Calculated properties

Q: What does HSE06 give for the arsenic–iron complex (As_N–Fe_Ga) in alpha-GaN (charge +2, spin 5/2, about Cs symmetry, nucleus: Ga with 4 N at 1.95 to 1.96 Å, 5.81 Å from the atom with the most spin) (remark: a state with opposed spins is lower; not HSE06's ground state; the isotropic part lacks core polarization)?
A: The isotropic hyperfine parameter a(⁶⁹Ga) is -4.76 MHz and the b(⁶⁹Ga) (axial hf term, A∥ = a + 2b) is 0.19 MHz.

Task: estimate the HSE06 result for molybdenum substituting for gallium (Mo_Ga) in β-Ga2O3 (charge +2, spin 1/2, on the Ga site with 6 O at a mean 2.00 Å, about Cs symmetry, nucleus: Ga with 6 O at 1.91 to 2.11 Å, 3.14 Å from the atom with the most spin, mean of 2 alike) (remark: the isotropic part lacks core polarization).
Answer: isotropic hyperfine parameter a(⁶⁹Ga) 128 MHz and b(⁶⁹Ga) (axial hf term, A∥ = a + 2b) 3.42 MHz